Calculated properties

## NiPtTe2 [P-3m1, trigonal], under uniaxial strain of -1.5% in the [1-100] direction
DFT (PBE) results
DOS near E_F (about ±0.2 eV): 0.638 states/eV per atom
E_strain: 0.792 meV/atom
tension-positive uniaxial stress: -0.922 GPa

## ordered KAl1.5Ga1.5 [R3m, rhombohedral]
PW91 results
DOS near E_F (about ±0.2 eV): 0.272 states/eV per atom

## Pb2GaHg2Pt [R-3m, rhombohedral], under +4.5% shear between [0001] and [11-20]
DFT (PBEsol) results
DOS near E_F (about ±0.2 eV): 0.382 states/eV per atom

## ordered Hf0.75Ti0.25N [I4/mmm, tetragonal]
DFT (PBE) results
DOS near E_F (about ±0.2 eV): 0.358 states/eV per atom

## AuCuSn2 [Pmma], +4.5% shear strain between [100] and [001]
r2SCAN meta-GGA results
DOS near E_F (about ±0.2 eV): 0.335 states/eV per atom

## MoSnS4, isolated sheet
DFT (PBE) results
DOS near E_F (about ±0.2 eV): 0.402 states/eV per atom

## SnMgAs2 [R3m, rhombohedral], under uniaxial strain of +1.5% in the [0001] direction
DFT (PBE) results
remark: doubtful
DOS near E_F (about ±0.2 eV): 0.083 states/eV per atom

## Sn2Sc2S5, isolated sheet, lattice fixed to that of Sc2Ge2S5
DFT (PBEsol) results
DOS near E_F (about ±0.2 eV): 0.134 states/eV per atom

## Ga3YN4 [Pmmm, orthorhombic], lattice fixed to that of YIn3N4
DFT (PBEsol) results
remark: doubtful
DOS near E_F (about ±0.2 eV): 0.145 states/eV per atom

## ScCd [Pm-3m], on the lattice of ScRu
DFT (PBEsol) results
DOS near E_F (about ±0.2 eV): 1.261 states/eV per atom
⟨v_F⟩: 2.822 10⁵ m/s
directionally averaged bare plasma frequency: 4.796 eV
orientationally averaged ρλ figure of merit: 7.673 10⁻¹⁶ Ω m²

## GaAgS2 [P-6m2, hexagonal]
r2SCAN+rVV10 results
DOS near E_F (about ±0.2 eV): 0.344 states/eV per atom

## AlVS4 [Cmmm]
DFT (PBEsol) results
remark: doubtful
DOS near E_F (about ±0.2 eV): 0.377 states/eV per atom

## cubic perovskite CoSrO3 [Pm-3m, cubic]
vdW-DF-C09 results
DOS near E_F (about ±0.2 eV): 0.672 states/eV per atom
spin polarisation of the electronic states near the Fermi level: -75.38 %
highest spin magnetic moment among all atomic sites: 1.778 Bohr magnetons
experiment: ordered moment = 2.5 μB (cubic perovskite, single crystal, for Co, high-pressure synthesis)

## Ag2PtH2 [Immm, orthorhombic], under uniaxial strain of +1.5% in the [010] direction
DFT (PBEsol) results
DOS near E_F (about ±0.2 eV): 0.153 states/eV per atom
E_strain: 0.212 meV/atom
tension-positive uniaxial stress: 0.398 GPa

## HfReS2Se2 [P-6m2], +1.2% biaxial strain in the (0001) plane
rev-vdW-DF2 results
DOS near E_F (about ±0.2 eV): 0.407 states/eV per atom
E_strain: 3.935 meV/atom
average in-plane stress (tensile positive): 2.545 GPa

## InPd5As [P4/mmm, tetragonal], (001) in-plane biaxial strain of +2%, no out-of-plane cell relaxation
AM05 results
DOS near E_F (about ±0.2 eV): 0.208 states/eV per atom

## NiTi [P-6m2, hexagonal]
SCAN results
DOS near E_F (about ±0.2 eV): 1.286 states/eV per atom
⟨v_F⟩: 2.226 10⁵ m/s

## CoPt2Fe6Mn [P4mm, tetragonal]
DFT (PBEsol) results
DOS near E_F (about ±0.2 eV): 0.958 states/eV per atom
spin polarisation of the electronic states near the Fermi level: -12.27 %
highest spin magnetic moment among all atomic sites: 2.906 Bohr magnetons

## Cd3SnS4 [Cmmm], on the lattice of Cd3ZnS4
r2SCAN meta-GGA results
DOS near E_F (about ±0.2 eV): 0.117 states/eV per atom

## Pb2Cu3Ag3 [Pmm2, orthorhombic]
PBE+SOC results
DOS near E_F (about ±0.2 eV): 0.270 states/eV per atom

## SnNiAg2 [Fm-3m, cubic], lattice fixed to that of Cu2NiSn
DFT (PBE) results
DOS near E_F (about ±0.2 eV): 0.389 states/eV per atom
⟨v_F⟩: 8.416 10⁵ m/s
highest spin magnetic moment among all atomic sites: 0.000 Bohr magnetons

## ordered HfSi0.75Ge0.25 [P2/m, monoclinic]
SCAN results
DOS near E_F (about ±0.2 eV): 0.412 states/eV per atom

## VMnN2Br2 [P-6m2, hexagonal]
rev-vdW-DF2 results
DOS near E_F (about ±0.2 eV): 0.489 states/eV per atom
spin polarisation of the electronic states near the Fermi level: 32.96 %
highest spin magnetic moment among all atomic sites: 4.193 Bohr magnetons

## WNi [P4/mmm], -2.4% biaxial strain in the (001) plane
r2SCAN meta-GGA results
remark: doubtful: the average over energy may be far from the value at the Fermi level itself, and can even change the other way
DOS near E_F (about ±0.2 eV): 1.004 states/eV per atom